DFT results

[PBEsol] Hf3Mn2Ag (P4/mmm), (110) surface, 8.8 Å film: γ_surf = 2.13 J/m2